First-principles data

Task: estimate the r2SCAN result for MgCdZn4O6 [C2/m].
Answer: formation energy -1.72 eV per atom

Q: What does PBEsol give for P_O in a sheet of TlMoOCl4 (1 of 4 replaced)?
A: The ionization potential is 5.97 eV.

Task: estimate the SevenNet-l3i5 (machine-learned potential) result for neutral V_Ti in AuFe4Ti [No. 216] (24-site supercell, all Δμ = 0 relative to the elemental phases).
Answer: formation energy 2.73 eV

Q: What does HSE06 give for Hf4Zn2In5 [P2/m]?
A: The bulk modulus is 99 GPa.